Simulation summary

Task: estimate the HSE06 result for a 2D sheet of Ga2In6S5Se3 (remark: doubtful: it includes the strain energy of another functional's geometry).
Answer: energy of mixing from In3GaSe4 and In3GaS4 as such sheets -2.283 meV/atom